Simulation summary

* Fe2ReAl (Fm-3m): r²SCAN magnetic polarization (J = μ_0M) from r2SCAN 0.00 T
* SrAuO₂ (#12): r²SCAN net magnetization 0.00 μ_B/atom
* SbS₂ (#4): HSE06, with r2SCAN's spin-orbit correction computed band gap Eg in the photovoltaic cell 1.67 eV
* Ga2SbAs (I-42d), (110) surface: r²SCAN VBM depth below vacuum 4.92 eV
* CoNiAs4 (P2/m): r²SCAN ρ 7.29 g/cm3, E_compound − E_competing phases 14 meV/atom, cohesive energy Ec 3.75 eV atom⁻¹, electronic density of states at the Fermi level N(EF) 0.20 per eV per atom
* Mg7SiN6 (Ibam): r²SCAN ρ 2.96 g/cm3, E_compound − E_competing phases 83 meV/atom, cohesive energy Ec 4.21 eV atom⁻¹
* LaTiRh (#129): r²SCAN mean atomic volume 22.1 Å3/atom
* CdCr₂Te₄ (#227): classical Monte Carlo in a field (on HSE06's couplings and r2SCAN's moments) volumetric ΔS_max magnitude (0–5 T) 14.7 mJ/(cm³ K), peak isothermal entropy change in a 5 T field 2.4 J/(kg K)